{"formula": "F-modified Ge(100) (6.3 F atoms/nm² added to the clean p(2×2) buckled-dimer surface)", "case": "recoil ejection of GeF from the surface, COM kick to GeF along the outward normal, E_recoil = 6.209 eV, 3 Ge-Ge bonds to slab, group's Ge at depth 1.64 Å from topmost atom, A_cell = 1.28 nm², T = 0 K, one run", "xc": "r2SCAN molecular dynamics", "restoring force on GeF at 155.4 fs [eV/Å]": 0.51, "restoring force on GeF at 191.36 fs [eV/Å]": 0.23}